First-principles data

With AM05, we obtain for TiAg in Pmma (remark: doubtful: the result may owe much to the strain of another method's geometry) a total magnetic moment per atom of 0.42 μ_B/atom.

With DFT-r2SCAN, we obtain for Cu2CrSbTe4 in R-3m (1/1 superlattice) a total magnetic moment per atom of 0.38 μ_B/atom.